HfZrO4 in Pc, defect pair of a Sc substitutional on Hf and interstitial H, ordered alloy phase by DFT (r2SCAN) → binding energy Eb for Sc_Hf^{×} + H_i^{•} ⇌ (Sc_Hf–H_i)^{•} (energy cost of separating the pair) 0.21 eV, binding energy Eb for Sc_Hf′ + H_i^{•} ⇌ (Sc_Hf–H_i)^{×} (energy cost of separating the pair) 0.40 eV, binding energy Eb for Sc_Hf′ + H_i′ ⇌ (Sc_Hf–H_i)′′ (energy cost of separating the pair) 0.00 eV
Sr5Sn2P6 in Pbam, (100) surface, ending in half a plane of Sr over P by r²SCAN+rVV10 → isotropic part of the surface stress tensor (positive for tension) 0.6 N/m
In2Te3 in I41md, Mg substitutional on In by r²SCAN+rVV10 with HSE06 band edges (remark: further charges may be stable) → spectral width of the emission at T = 300 K (e⁻ capture, initial q = 0) 0.23 eV
Ag3BO3 in R-3c, O vacancy by r²SCAN with HSE06 band edges (remark: further charges may be stable) → ε(2+/0) − Ev 1.07 eV, Ec − ε(2+/0) 1.14 eV
cinnabar-type HgTe, Sb substitutional on Te by hybrid DFT (HSE06) → ε(1+/1-) − Ev 0.24 eV, Ec − ε(1+/1-) 0.71 eV
(01-1)-oriented C7H8CuIN2O surface in P-1, outermost layer H (out of OH2), subsurface OH (out of OH2) and CH by r²SCAN+rVV10 → isotropic part of the surface stress tensor (positive for tension) 0.1 N/m
zircon-type HfSiO4, defect pair of a N substitutional on O and a Si antisite on the Hf site by DFT (r2SCAN) (remark: N_O–Si_Hf(+5) may not be converged; N_O–Si_Hf(+4) may not be converged) → ε(5+/4+) − Ev -0.13 eV
C12H10CdN2O8 in P2/c, self-trapped hole polaron by r²SCAN+rVV10 → EST 0.19 eV, level energy relative to the VBM (E − E_VBM) 0.49 eV, energy cost of the lattice distortion 0.30 eV
(100)-oriented IrTe2 surface in C2/m, outermost layer Te, subsurface Ir by DFT (r2SCAN) → shift of the outer Te atoms toward the vacuum, relative to the slab midplane -0.13 angstrom
3R-MoSe2, O substitutional on Se, Wyckoff position 3a at (0, 0, 0.25), chemical potentials most favourable to the defect by r²SCAN+rVV10 with HSE06 band edges → energy of defect formation with the Fermi level at the gap centre 0.61 eV
MoxW1−xSe2 (x = 0.111) in P63/mmc, substitutionally disordered alloy by r²SCAN+rVV10 → ΔE_mix -0.5 meV/atom, interaction parameter Ω -0.016 eV per shared site, volumetric mass density 8.90 g/cm^3, unit-cell volume increase over the Vegard value 0.0 %
wurtzite-derived MgGeN2, C substitutional on N, Wyckoff position 4a at (0.1, 0.14, 0.41), chemical potentials most favourable to the defect by r²SCAN with HSE06 band edges → energy of defect formation with the Fermi level at the gap centre 2.67 eV
4H-SiC, Ba substitutional on Si, position 2a, x/a = 0, y/b = 0, z/c = 0 by hybrid DFT (HSE06) → zero-phonon transition energy for electron capture by the q = 0 defect 1.71 eV, lattice relaxation energy for electron capture by the 0 charge state 0.38 eV, average vibrational quantum for electron capture by a centre of charge 0 69 meV, Huang–Rhys factor (lower bound) for electron capture in the 0 charge state 5.5, classical barrier height Eb for radiationless electron capture at defect charge 0 1.17 eV, vertical emission energy for radiative electron capture by the 0 state 1.33 eV
(100)-oriented Ca4As2S surface in I-42d, outermost layer a half-occupied layer of Ca, subsurface As, from the bulk band edges by DFT (r2SCAN) → ionization potential (IP) 3.72 eV
alpha-Sb2Te3, As substitutional on Te, 6c site (0, 0, 0.21) by r²SCAN+rVV10 with HSE06 band edges → ε(0/1-) − Ev 0.00 eV, Ec − ε(0/1-) 0.43 eV
(010)-oriented RuPSe surface in P21/c, outermost layer PSe, subsurface Ru, from the bulk band edges by DFT (r2SCAN) → CBM depth below vacuum 4.70 eV
Si3N4, Al interstitial migration, β-phase, +1 charge state by RPA+ on HSE06's orbitals (remark: this method missed its lab check) → diffusion barrier along [0 0 1] 0.43 eV
K2Pb(OH)6 in R-3, F substitutional on O by r²SCAN with HSE06 band edges → unpaired-electron count n_unp at a net charge of +1 0.00, unpaired-electron count n_unp at a net charge of 0 1, unpaired-electron count n_unp at a net charge of -1 0.00
BaSi2P2 in P42mc, interstitial H by DD-RSH-CAM → ε(1+/1-) − Ev 0.92 eV, Ec − ε(1+/1-) 0.40 eV
ZnO in F-43m, C on O's site, in the growth that favours it most by r²SCAN with HSE06 band edges → ΔEf(q = +1) with the Fermi energy at the VBM 2.90 eV, ΔEf(q = 0) with the Fermi energy at the VBM 4.19 eV, ΔEf(q = -1) with the Fermi energy at the VBM 6.47 eV, ΔEf(q = -2) with the Fermi energy at the VBM 9.79 eV
CdZnTe2 in R3m, (11-20) surface, ending in CdZnTe2 over CdZnTe2, from the bulk band edges by hybrid DFT (HSE06) → ionization potential (IP) 5.57 eV
(001)-oriented LaNiCuSi2 surface in P4/nmm, outermost layer Ni, subsurface 2 Si and, on the other side, outermost layer La, subsurface Si by DFT (r2SCAN) → average surface energy 1.72 J/m2, mean tensile surface stress τ (in-plane average) 1.1 N/m
(110)-oriented Ti3VN4 surface in Cmmm, outermost layer a half-occupied layer of TiV, subsurface 2 N by DFT (r2SCAN) → isotropic part of the surface stress tensor (positive for tension) 0.1 N/m
CuAuSe4 in P21/m, F substitutional on Se, 2e position (0.65, 0.25, 0.07), grown under conditions most conducive to this defect by r²SCAN with HSE06 band edges → energy of defect formation with the Fermi level at the gap centre 1.42 eV
Ag6SiO4(SeO4) in I41/amd, O vacancy, Wyckoff site 16h, x = 0, y = 0.06, z = 0.43, in equilibrium with the competing phases the compound would decompose into by r²SCAN with HSE06 band edges (remark: further charges may be stable) → ΔEf(q = 0) with the Fermi energy at the VBM 0.19 eV
Ni in Fm-3m, (110) surface, ending in half a plane of Ni over Ni by DFT (r2SCAN) → surface energy 2.54 J/m2; vs experiment: Ni (Fm-3m): mean surface energy = 2.28 J/m² (crystal-vapor)
(110)-oriented CuIrO4 surface in Cmmm, outermost layer a half-occupied layer of Cu, subsurface O by DFT (r2SCAN) → μ_loc (topmost Cu atoms) 0.15 μ_B, μ_loc (topmost Ir atoms) 0.14 μ_B
GexZn1−xTe (x = 0.867) in R3m, substitutionally disordered alloy by r²SCAN+rVV10 → average Ge–Te bond length 2.81 angstrom, average Zn–Te bond length 2.61 angstrom
P in P-3m1 by r²SCAN+rVV10 → E_exfol 15.4 meV/Å^2, E_exf 71 meV/atom, monolayer E_vac − E_VBM 6.42 eV, monolayer electron affinity χ 4.26 eV
Ba2TiS4 in Pnma, interstitial H, in the growth that favours it most by r²SCAN+rVV10 with HSE06 band edges → energy of defect formation with the Fermi level at the gap centre 1.24 eV
Sc2BiSb in P63/mmc, (10-11) surface, ending in half a plane of Sb over Bi by r²SCAN+rVV10 → isotropic part of the surface stress tensor (positive for tension) 0.2 N/m
YCuSe2 in C2/m, N on Se's site, site 4i at 0.38 0 0.71, in the growth that favours it most by r²SCAN with HSE06 band edges → energy of defect formation with the Fermi level at the gap centre 2.09 eV